DFT results

[r2SCAN] rhombohedral V2O3: DOS within ~0.2 eV of EF = 0.504 states/eV per atom, spin polarization ratio near the Fermi energy = 100 %, highest spin moment of any atom = 1.659 μ_B; vs experimental value: ordered moment 1.2 μB (for V)
[r2SCAN] Nb3Cu (#65), fixed Nb3Pd cell: DOS within ~0.2 eV of EF = 0.833 states/eV per atom, mean Fermi velocity ⟨vF⟩ = 4.288 10⁵ m/s, polarization-averaged intraband plasma energy = 5.747 eV, ρ × λ (directional average) = 8.397 10⁻¹⁶ Ω m²